{"formula": "Ti3P-type Ta3Si", "case": "Mn at infinite dilution", "xc": "DFT-PBEsol", "dilute heat of solution of Mn [eV]": 0.45, "E_sol(Mn) at the solubility limit [eV]": 0.93, "lattice volume change per dissolved manganese atom [Å³]": -0.6, "E_bind(Mn–vac) [eV]": 0.24}